Computed values

Calculations on La2 O5 Ti1 [#62] with r²SCAN yield a mass density of 5.44 g cm⁻³, a ΔE vs. competing phases of -24 meV/atom and a cohesion energy of 7.02 eV atom⁻¹. Experimentally, it has a density of 5500 kg/m³. Calculations on As1 Cs2 Li1 Se3 W1 [#9] with r²SCAN yield a mass density of 4.54 g cm⁻³ and a cohesion energy of 3.61 eV atom⁻¹. Calculations on B20 H1 Mo14 Nb4 Ru2 [#1] (spin polarisation off) with r²SCAN yield a mass density of 8.42 g cm⁻³, a cohesion energy of 6.43 eV atom⁻¹ and a DOS at EF of 0.403 per eV per atom. With r²SCAN, we obtain for CsSc2S3 [P-3m1] a mass density of 3.85 g cm⁻³, a ΔE vs. competing phases of 9 meV/atom, a cohesion energy of 4.95 eV atom⁻¹ and a DOS at EF of 0.31 per eV per atom. Calculations on O8 Sn1 Ti3 [#3] with r2SCAN+rVV10 yield a mass density of 5.11 g cm⁻³, a ΔE vs. competing phases of 16 meV/atom and a cohesion energy of 6.42 eV atom⁻¹. With r²SCAN, we obtain for Ni6 Si6 Y1 [#117] a mass density of 6.20 g cm⁻³, a cohesion energy of 5.28 eV atom⁻¹ and a DOS at EF of 0.269 per eV per atom. With GGA-PBEsol, we obtain for Ta7Nb2Au4C6 [P2/m] a mass density of 14.80 g cm⁻³, a ΔE vs. competing phases of 43 meV/atom and a DOS at EF of 0.42 per eV per atom. With r²SCAN, we obtain for Al1 P1 Se4 Si1 Zn2 [#20] a mass density of 4.36 g cm⁻³, a ΔE vs. competing phases of 21 meV/atom and a cohesion energy of 3.48 eV atom⁻¹. Calculations on Be1 Ir1 Ti2 [#225] with r²SCAN yield a mass density of 8.72 g cm⁻³, a ΔE vs. competing phases of 177 meV/atom and a DOS at EF of 0.79 per eV per atom. Calculations on TlPt3O4 [Fm-3m] with r²SCAN yield a mass density of 12.48 g cm⁻³, a ΔE vs. competing phases of -32 meV/atom and a cohesion energy of 4.49 eV atom⁻¹. Calculations on Bi2 F4 O1 [#63] with r2SCAN+rVV10 yield a mass density of 8.24 g cm⁻³, a ΔE vs. competing phases of 138 meV/atom and a cohesion energy of 3.90 eV atom⁻¹. Calculations on Tb6Ni14B4C [Amm2] (no spin) with r²SCAN yield a mass density of 9.42 g cm⁻³ and a DOS at EF of 0.434 per eV per atom.